{"compound": "CdZnSn2O6", "space_group": "R3", "system": "neutral Zn vacancy defect, 40-atom host supercell", "method": "PBEsol", "net μ_spin per cell [μ_B]": 2.001, "maximum local spin moment [μ_B]": 0.132}
{"compound": "Mg2SnSiN4", "space_group": "I-4", "system": "Mg-site Cu (site 1 of 2), sublattice concentration 1/8", "method": "BLYP", "remark": "doubtful", "net μ_spin per cell [μ_B]": 0.111, "maximum local spin moment [μ_B]": 0.053}